Computed values

DFT (PBEsol) gives a slab model of the (001) surface of FeRh₂Al₈ (ca. 11 Å thick, in the ordered crystal's own setting, outermost Al sites occupied by Ga) a work function of 4.51 eV.

r2SCAN meta-GGA gives a (11-20) film of Hf2ZnN (about 10 Å thick (on the ordered crystal's own axes), with Cd for the outermost Zn) a work function of 3.56 eV.